orthorhombic sodium octahydrotriborate in Pmn21
functional: r2SCAN+rVV10
r.m.s. amplitude of vibration of sodium parallel to the a axis at 298 K: 0.238 Å
square root of the b-axis mean-square displacement of Na at 298 K: 0.173 Å
rms displacement of Na along c at 298 K: 0.180 Å
r.m.s. amplitude of vibration of boron parallel to the a axis at 298 K: 0.152 Å
square root of the b-axis mean-square displacement of B at 298 K: 0.136 Å
rms displacement of B along c at 298 K: 0.164 Å